SnCdGe₂N₄ (Cm)
functional: DFT-PBEsol
⟨d⟩ from the Cd site to its 3 NNs: 2.341 Å

lithium cadmium nitride LiCdN (P2₁/c)
functional: DFT-PBEsol
⟨d⟩ from the Cd site to its 3 NNs: 2.233 Å